Q: What does optB88-vdW//rev-vdW-DF2 give for the AlH(CH₃)Cl* → Al(CH₃)Cl* + H* step on the Al-terminated γ-TiAl(110) slab (remark: this method puts whole depositions too far uphill)?
A: The reaction energy (each species adsorbed separately) is -0.44 eV.